Calculated properties

We ran DFT (PBEsol) on bcc Ta (110) (9.4 Å film) and found that its density of states N(E) averaged over approximately E<sub>F</sub> ± 0.2 eV is 1.327 states/eV per atom.
We ran DFT (PBE) on AlCo (space group C2/m) and found that its density of states N(E) averaged over approximately E<sub>F</sub> ± 0.2 eV is 0.691 states/eV per atom, its spin polarization near the Fermi level is -24.45 % and its largest local magnetic moment (spin contribution) is 0.547 Bohr magnetons.
When C<sub>2</sub>LiMo (space group R-3m) is calculated with DFT-LDA, the density of states N(E) averaged over approximately E<sub>F</sub> ± 0.2 eV is 0.362 states/eV per atom and the average Fermi velocity is 4.363 10⁵ m/s.
We ran DFT-LDA on B20 AuBe (001) (11.6 Å film) and found that its density of states N(E) averaged over approximately E<sub>F</sub> ± 0.2 eV is 0.222 states/eV per atom.
We ran rev-vdW-DF2 on the (10-10) surface of delta′-NbN (space group P63/mmc) (5.1 Å film) and found that its density of states N(E) averaged over approximately E<sub>F</sub> ± 0.2 eV is 0.800 states/eV per atom.
We ran DFT (PBE) on Al<sub>2</sub>Co (space group P2/m) and found that its density of states N(E) averaged over approximately E<sub>F</sub> ± 0.2 eV is 0.536 states/eV per atom.
We ran DFT (PBE) on CSnTi<sub>2</sub> MAX phase (11-20) (4.8 Å film) and found that its density of states N(E) averaged over approximately E<sub>F</sub> ± 0.2 eV is 0.496 states/eV per atom.
We ran DFT (PBEsol) on the (001) surface of MnAu2 (space group I4/mmm) (8.7 Å film) and found that its density of states N(E) averaged over approximately E<sub>F</sub> ± 0.2 eV is 0.577 states/eV per atom, its spin polarization near the Fermi level is -36.11 % and its largest local magnetic moment (spin contribution) is 3.879 Bohr magnetons.
When the (11-20) surface of Ca2N (space group R-3m) (5.4 Å film) is calculated with r2SCAN meta-GGA, the density of states N(E) averaged over approximately E<sub>F</sub> ± 0.2 eV is 0.579 states/eV per atom.
We ran DFT-LDA on D022-Ga<sub>3</sub>Ti (100) (5.6 Å film) and found that its density of states N(E) averaged over approximately E<sub>F</sub> ± 0.2 eV is 0.829 states/eV per atom.
When MoN<sub>2</sub>V (11-20) (space group P-6m2) (7.1 Å film) is calculated with DFT (PBEsol), the density of states N(E) averaged over approximately E<sub>F</sub> ± 0.2 eV is 0.608 states/eV per atom.
When Ag<sub>2</sub>CdLi (110) (space group Fm-3m) (9.1 Å film) is calculated with DFT (PBEsol) (remark: doubtful), the density of states N(E) averaged over approximately E<sub>F</sub> ± 0.2 eV is 0.418 states/eV per atom.
When a 2D form of Se<sub>2</sub>Ta (space group P6<sub>3</sub>/mmc) (2 layers) is calculated with optB88-vdW, the density of states N(E) averaged over approximately E<sub>F</sub> ± 0.2 eV is 0.828 states/eV per atom.
When InNaPbPt (110) (space group F-43m) (7.3 Å film) is calculated with DFT-LDA, the density of states N(E) averaged over approximately E<sub>F</sub> ± 0.2 eV is 0.497 states/eV per atom.
We ran DFT-LDA on Al<sub>2</sub>Li<sub>3</sub> (0001) (space group R-3m) (14.1 Å film) and found that its density of states N(E) averaged over approximately E<sub>F</sub> ± 0.2 eV is 0.472 states/eV per atom.
When the (100) surface of Pt2GeSi (space group Pmn21) (5.4 Å film) is calculated with revPBE, the density of states N(E) averaged over approximately E<sub>F</sub> ± 0.2 eV is 0.425 states/eV per atom.
We ran r2SCAN meta-GGA on NiPdZn<sub>2</sub> (110) (space group Pmmm) (4.3 Å film) and found that its density of states N(E) averaged over approximately E<sub>F</sub> ± 0.2 eV is 0.439 states/eV per atom.
When NiPtSi<sub>2</sub> (100) (space group Pmn2<sub>1</sub>) (7.0 Å film) is calculated with DFT (PBE), the density of states N(E) averaged over approximately E<sub>F</sub> ± 0.2 eV is 0.438 states/eV per atom.
When Cu (111) (space group Fm-3m) (4.1 Å film) is calculated with DFT (PBEsol), the density of states N(E) averaged over approximately E<sub>F</sub> ± 0.2 eV is 0.351 states/eV per atom.
When the (110) surface of CsCl-type LiAg (space group Pm-3m) (9.0 Å film) is calculated with revPBE (remark: doubtful), the density of states N(E) averaged over approximately E<sub>F</sub> ± 0.2 eV is 0.313 states/eV per atom.
When zinc-blende GeSn is calculated with rev-vdW-DF2 (remark: doubtful), the density of states N(E) averaged over approximately E<sub>F</sub> ± 0.2 eV is 0.069 states/eV per atom.
When AlSi<sub>2</sub>SrZn (11-20) (space group P3m1) (8.3 Å film) is calculated with r2SCAN meta-GGA, the density of states N(E) averaged over approximately E<sub>F</sub> ± 0.2 eV is 0.530 states/eV per atom.
When B<sub>8</sub>CrFe (110) (space group P2/m) (5.0 Å film) is calculated with DFT (PBE) (remark: doubtful), the density of states N(E) averaged over approximately E<sub>F</sub> ± 0.2 eV is 0.276 states/eV per atom.
We ran DFT (PBEsol) on AuBiNi<sub>2</sub> (110) (space group Fm-3m) (8.9 Å film) and found that its density of states N(E) averaged over approximately E<sub>F</sub> ± 0.2 eV is 0.796 states/eV per atom.
When ReW<sub>3</sub> (space group R-3m) is calculated with r2SCAN meta-GGA, the density of states N(E) averaged over approximately E<sub>F</sub> ± 0.2 eV is 0.643 states/eV per atom and the average Fermi velocity is 6.953 10⁵ m/s.
When the (100) surface of TiTaGe2Si2 (space group C2) (8.5 Å film) is calculated with DFT (PBEsol), the density of states N(E) averaged over approximately E<sub>F</sub> ± 0.2 eV is 0.564 states/eV per atom.
We ran DFT (PBEsol) on NbPZr (001) (space group Pnma) (12.4 Å film) and found that its density of states N(E) averaged over approximately E<sub>F</sub> ± 0.2 eV is 0.540 states/eV per atom.
We ran DFT (PBEsol) on PaPt<sub>3</sub> (0001) (space group P6<sub>3</sub>/mmc) (10.1 Å film) and found that its density of states N(E) averaged over approximately E<sub>F</sub> ± 0.2 eV is 0.694 states/eV per atom.
We ran r2SCAN+rVV10 on rock-salt NZr (001) (space group Fm-3m) (13.7 Å film) and found that its density of states N(E) averaged over approximately E<sub>F</sub> ± 0.2 eV is 0.298 states/eV per atom.
When AuCa<sub>6</sub>Mg (space group C2/m) is calculated with DFT (PBEsol), the density of states N(E) averaged over approximately E<sub>F</sub> ± 0.2 eV is 1.147 states/eV per atom.
We ran DFT (PBEsol) on Ge<sub>2</sub>Hf (001) (space group Cmcm) (5.6 Å film) and found that its density of states N(E) averaged over approximately E<sub>F</sub> ± 0.2 eV is 0.476 states/eV per atom.
When fluorite-type Al<sub>2</sub>Cu is calculated with DFT (PBEsol), the density of states N(E) averaged over approximately E<sub>F</sub> ± 0.2 eV is 0.280 states/eV per atom and the average Fermi velocity is 11.44 10⁵ m/s.